crystal	symmetry	case	functional	remark	ω_max(Γ) [cm-1]
Hf2CSn MAX phase	-	-	PET-OMat-S (machine-learned potential)	without LO-TO splitting	581
rhombohedral In7P2As2Sb3	R3m	under uniaxial strain of +2.4% in the [0001] direction	DFT (PBEsol)	without LO-TO splitting	288
rhombohedral dititanium nitride (Ti2N)	R-3m	pressure: 8 GPa	hybrid DFT (HSE06)	without LO-TO splitting	668
hexagonal titanium arsenide (TiAs)	P-6m2	(0001) plane strained biaxially by -3%, remaining dimensions unchanged	HSE12s	without LO-TO splitting	283